Simulation summary

Within PBEsol ΔSCF on r²SCAN+rVV10 geometries, a surface Cu atom (bonded to 9 Cu, and to I of the adsorbate; level with the adsorbate-free surface's top heavy atom; one of 8 alike) beside reacted InI3 (split into In (on Cu) and 3 × I (on Cu)) on clean Cu(111) surface (surface coverage 1.14 nm⁻²) (remark: its lab check passed, but had no case like this; other products may be lower) is found to have a BE(Cu 2p3/2) relative to the Fermi edge with single-line experimental calibration of 932.70 eV and a copper 2p3/2 core-electron binding energy shift (ΔCEBE) from the same level in the substrate of -0.12 eV.